Calculated properties

1. Sc6InGa (space group #123), point defect Ta_Sc (next to 4 In and 8 Sc), 1-in-24 replacement: r²SCAN density of states within about 0.4 eV of the Fermi level 1.286 states/eV per atom
2. Nb4ZnSi (space group #124): OFR2 density of states within about 0.4 eV of the Fermi level 0.714 states/eV per atom